Computed values

Within rev-vdW-DF2, the reaction CHCHC* → CHC* + CH* on Mo(110) (remark: this method missed its lab check) is found to have an activation barrier from the adsorbed reactant of 0.38 eV.

Within rev-vdW-DF2, the reaction NBN* → BN* + N* on Ru(10-15) (remark: this method missed its lab check; the barrier may be too low, as DFT didn't follow the whole path) is found to have an activation barrier from the adsorbed reactant of 1.13 eV.